DFT results

Stillinger-Weber (force field) predicts that ordered ZnS₀.₅Se₀.₅ in No. 156 has a volume of 21.4 Å³ per atom.
PBE predicts that ordered Ba₀.₅Sr₀.₅TiO₃ in No. 123 has a volume of 12.7 Å³ per atom.